{"compound": "cubic indium oxide", "system": "chromium substituting for indium (Cr_In), charge +1, spin 1, on the In site with 6 O at a mean 2.19 Å, about C2 symmetry, nucleus: In with 6 O at 2.16 to 2.30 Å, 3.35 Å from the atom with the most spin, mean of 2 alike", "method": "HSE06", "quadrupolar coupling constant C_Q of ¹¹⁵In [MHz]": 198, "η_Q": 0.29, "spin density integrated over the atom's Voronoi cell [electrons]": 0.004, "local s-channel spin population (PAW-sphere projection) [electrons]": 0.003, "p-projected spin magnetization within the atom's PAW sphere [electrons]": 0.002}
{"compound": "D022 HfGa3", "space_group": "I4/mmm", "method": "RPBE", "remark": "not checked against measurements", "(ρ₀λ)_a, constant mean free path [×10⁻¹⁶ Ω m²]": 14.6, "resistivity–mean free path product for transport along c, constant-λ approximation [×10⁻¹⁶ Ω m²]": 16.7, "directionally averaged resistivity–mean free path product, constant-λ approximation [×10⁻¹⁶ Ω m²]": 15.3}
{"compound": "ferroelectric orthorhombic hafnium oxide", "system": "cerium substituting for hafnium (Ce_Hf)", "method": "r2SCAN", "remark": "this charge state isn't settled", "r_min(Ce–O), charge state q = +2 [Å]": 2.11, "Δr(Ce) from the lattice site, q = +2 [Å]": 0.14, "r_min(Ce–O), charge state q = +1 [Å]": 2.12, "Δr(Ce) from the lattice site, q = +1 [Å]": 0.11}
{"compound": "Si-Si bond cleavage in Si(SiH3)2F-SiH3 (a cluster model of silicon) by HF2⁻ in aqueous solution", "system": "3 additional explicit water molecules, 1 M etchant, associative mechanism", "method": "ωB97M-V/SMD//B3LYP-D4", "remark": "this method missed its lab check; no saddle was found, so a constrained structure stands in for it", "electronic energy of TS1 (Si–F bond formation) relative to the isolated reactants [kJ/mol]": -13.2}